DFT results

With rev-vdW-DF2//r2SCAN+rVV10, we obtain for the etch step (*Si)(*SiH)2SiH + H2O(g) + NH3(g) → (*Si)(*SiH)2Si(OH) + H2(g) + NH3(g) (H2O replacing H, with NH3 as the proton's relay) on Si(110) with a monolayer of H (one on each outermost Si atom) (1.25 nm² supercell) (remark: r2SCAN+rVV10 missed its lab check on barriers) an activation energy Ea with respect to the adsorbed reactant state of 0.95 eV, a ΔETS vs. isolated reactants of 0.38 eV and a reverse activation energy from an intermediate of 1.26 eV.

With harmonic transition-state theory on RPBE//rev-vdW-DF2, we obtain for the splitting of adsorbed Al(CH3)2Cp into adsorbed Al(CH3)2 and adsorbed cyclopentadienyl on Al/Ru-terminated RuAl(110) (remark: an adsorbate's ring lies on the surface, and has nearly left its metal; further bonds break past the saddle) a log₁₀ of the forward rate constant kf (s⁻¹) at 200 °C of 10.1, a log₁₀ of the forward rate constant kf (s⁻¹) at 300 °C of 10.8 and a log₁₀ of the forward rate constant kf (s⁻¹) at 400 °C of 11.3.

With r2SCAN on HSE06 geometries, we obtain for Ti-site vanadium in anatase TiO2 (charge 0, spin 1/2, about Cs symmetry, nucleus: V with 6 O at 1.77 to 2.08 Å, part of the defect and with the most spin) (remark: not checked against measurements) a ⁵¹V nuclear quadrupole coupling constant (NQCC) of -5.18 MHz.

Calculations on an adatom of Al on free-standing monolayer GeSe (puckered) with rev-vdW-DF2 (remark: the same atoms are lower as another defect; its spin or shape changed in this method; such values missed their lab check) yield a (0/+) CTL above the VBM of 0.89 eV, a (0/+) CTL below the CBM of 0.29 eV, a charge-state transition energy E(+1/0) on the absolute vacuum scale of -3.82 eV, a (-/0) CTL above the VBM of 0.68 eV, a (-/0) CTL below the CBM of 0.51 eV and a charge-state transition energy E(0/-1) on the absolute vacuum scale of -4.03 eV.